DFT results

Formula & Symmetry & System & Functional & Result \\
\hline
Ta2WMo2C5 & P3m1 & - & PET-OMat-S (machine-learned potential) & volume 10.9 Å³ per atom \\
HfMnAu4 & P4/mmm & under an applied pressure of 16 GPa & PBEsol & net moment 0.64 μB per atom \\